We ran DD-r2SCAN + one-dimensional multiphonon theory with HSE06 coupling on interstitial nickel in GaN (gallium nitride) (net spin 2 μB at charge +2 and 1 μB at charge +1) (remark: one vibration describes it poorly; other routes probably dominate; such values missed their lab check badly, and real capture can be far faster) and found that its σn (direct multiphonon, 300 K, q = +2) is 9.8e-22 cm².
We ran HSE06 + one-dimensional multiphonon theory on the nickel–boron complex (Ni_i–B_Si) in Si (silicon) (net spin 1 μB at charge 0 and 0 μB at charge -1) (remark: from an extrapolated curve; other routes probably dominate; such values missed their lab check badly, and real capture can be far faster) and found that its direct non-radiative multiphonon capture cross-section for holes at 300 K, defect initially in charge state -1 is 1.4e-16 cm², its direct non-radiative multiphonon capture cross-section for holes at 150 K, defect initially in charge state -1 is 1e-17 cm², its direct non-radiative multiphonon capture cross-section for holes at 450 K, defect initially in charge state -1 is 6.2e-16 cm², its Cp (300 K, direct multiphonon capture, defect charge q = -1 before capture) is 2.2e-09 cm³/s and its thermal activation energy of σp near 300 K, hole capture by the defect in charge state -1 is 0.10 eV.
When the carbon self-interstitial in 4H-silicon carbide in P6_3mc, No. 186 (net spin 1 μB at charge -1 and 0 μB at charge -2) is calculated with HSE06 + one-dimensional multiphonon theory (remark: such values missed their lab check badly, and real capture can be far faster), the σn (direct multiphonon, 300 K, q = -1) is 1.3e-16 cm², the σn (direct multiphonon, 150 K, q = -1) is 3.9e-17 cm², the σn (direct multiphonon, 450 K, q = -1) is 2e-16 cm², the electron capture coefficient Cn at 300 K by direct multiphonon capture, initial charge state -1 is 2.5e-09 cm³/s and the thermal activation energy of σn near 300 K, electron capture at q = -1 is 0.03 eV.
We ran r2SCAN + one-dimensional multiphonon theory with HSE06 coupling on the nitrogen–hydrogen complex (N_i–H_i) in monoclinic hafnium oxide (net spin 1 μB at charge +1 and 0 μB at charge 0, in a metastable form at charge +1) (remark: one charge is never the lowest (negative U); the host also self-traps holes; from an extrapolated curve; such values missed their lab check badly, and real capture can be far faster) and found that its direct non-radiative multiphonon capture cross-section for holes at 300 K, defect initially in charge state 0 is 6.1e-16 cm².
We ran HISS + one-dimensional multiphonon theory with HSE06 coupling on a germanium atom occupying an aluminum lattice site in AlN (aluminum nitride) (net spin 0 μB at charge +1 and 1 μB at charge 0) (remark: one charge is never the lowest (negative U); from an extrapolated curve; other routes probably dominate; near or past the s-wave limit, so it only shows fast capture; such values missed their lab check badly, and real capture can be far faster) and found that its σn (direct multiphonon, 300 K, q = +1) is 6.1e-14 cm².
We ran HSE06 + one-dimensional multiphonon theory on the hydrogen–vacancy complex (H_i–V_Zn) in monoclinic InGaZnO4 (IGZO) in P2/m, No. 10 (with its cations ordered, net spin 1 μB at charge 0 and 0 μB at charge -1) (remark: one charge is never the lowest (negative U); the carrier changes its orbital on the way; such values missed their lab check badly, and real capture can be far faster) and found that its σn (direct multiphonon, 300 K, q = 0) is 5.3e-18 cm², its σn (direct multiphonon, 150 K, q = 0) is 1.4e-18 cm², its σn (direct multiphonon, 450 K, q = 0) is 1.3e-17 cm², its electron capture coefficient Cn at 300 K by direct multiphonon capture, initial charge state 0 is 1.2e-10 cm³/s and its thermal activation energy of σn near 300 K, electron capture at q = 0 is 0.06 eV.
When the hydrogen–phosphorus complex (H_i–P_Si) in beta-silicon nitride (net spin 1 μB at charge +1 and 0 μB at charge 0) is calculated with HISS + one-dimensional multiphonon theory with HSE06 coupling (remark: it has rearranged away from the named sites; one charge is never the lowest (negative U); such values missed their lab check badly, and real capture can be far faster), the direct non-radiative multiphonon capture cross-section for holes at 300 K, defect initially in charge state 0 is 2.5e-16 cm².
When Al on In's site in bixbyite In2O3 in Ia-3 (on the In site with 6 O neighbours at a mean 2.18 Å, net spin 1 μB at charge +1 and 0 μB at charge 0, in a metastable form at charge +1) is calculated with DD-r2SCAN + one-dimensional multiphonon theory with HSE06 coupling (remark: other routes probably dominate; such values missed their lab check badly, and real capture can be far faster), the σn (direct multiphonon, 300 K, q = +1) is 3e-19 cm².
When an oxygen divacancy (V_O–V_O) in ZnO (zinc oxide) (net spin 1 μB at charge +3 and 0 μB at charge +2) is calculated with HISS + one-dimensional multiphonon theory with HSE06 coupling (remark: one charge is never the lowest (negative U); the pair isn't bound at some charges; the repulsion is overstated; depends on where the coupling is taken; such values missed their lab check badly, and real capture can be far faster), the direct non-radiative multiphonon capture cross-section for holes at 300 K, defect initially in charge state +2 is 1.2e-21 cm².
We ran HSE06 + one-dimensional multiphonon theory on a chromium atom occupying an aluminum lattice site in sapphire (alumina) (net spin 1 μB at charge +2 and 2 μB at charge +1) (remark: such values missed their lab check badly, and real capture can be far faster) and found that its direct non-radiative multiphonon capture cross-section for holes at 300 K, defect initially in charge state +1 is 2.9e-22 cm², its direct non-radiative multiphonon capture cross-section for holes at 150 K, defect initially in charge state +1 is 1.3e-23 cm², its direct non-radiative multiphonon capture cross-section for holes at 450 K, defect initially in charge state +1 is 2.1e-21 cm², its Cp (300 K, direct multiphonon capture, defect charge q = +1 before capture) is 2.3e-15 cm³/s and its thermal activation energy of σp near 300 K, hole capture by the defect in charge state +1 is 0.13 eV.
When the gallium vacancy in GaAs (gallium arsenide) (net spin 2 μB at charge -1 and 1 μB at charge -2) is calculated with r2SCAN + one-dimensional multiphonon theory with HSE06 coupling (remark: the carrier changes its orbital on the way; from an extrapolated curve; other routes probably dominate; such values missed their lab check badly, and real capture can be far faster), the direct non-radiative multiphonon capture cross-section for holes at 300 K, defect initially in charge state -2 is 6.6e-17 cm².
When the zirconium vacancy in monoclinic zirconia in P2_1/c, No. 14 (net spin 1 μB at charge -1 and 0 μB at charge -2, in a metastable form at charge -1) is calculated with DD-r2SCAN + one-dimensional multiphonon theory with HSE06 coupling (remark: one charge is never the lowest (negative U); the host also self-traps holes; from an extrapolated curve; near or past the s-wave limit, so it only shows fast capture; such values missed their lab check badly, and real capture can be far faster), the direct non-radiative multiphonon capture cross-section for holes at 300 K, defect initially in charge state -2 is 2e-15 cm².